* reaction MoO2Br2(g) + 5/3 BH3(g) → Mo(s) + 2/3 BBr3(g) + BH2OH(g) + H2O(g): CCSD(T) with measured sublimation enthalpies reaction enthalpy at 298 K -3.21 eV
* the reaction Pt(acac)2(g) + 19/2 O2(g) → Pt(s) + 6 CO2(g) + 4 CO(g) + 7 H2O(g), acac: acetylacetonate: CCSD(T) with measured sublimation enthalpies reaction enthalpy at 298 K -40.37 eV
* reaction Ru(C2H5)Cp(CO)2(g) + 71/12 O3(g) → Ru(s) + 9 CO2(g) + 13/4 H2(g) + 7/4 H2O(g): CCSD(T) with measured sublimation enthalpies reaction enthalpy at 298 K -47.72 eV
* reaction Ni(acac)2(g) + 6 NH3(g) → Ni(s) + 6 HCN(g) + 4 CO(g) + 13 H2(g), acac: acetylacetonate: ωB97M(2) with measured sublimation enthalpies (remark: the same calculation in ωB97M-V missed its lab check) reaction enthalpy at 298 K 14.95 eV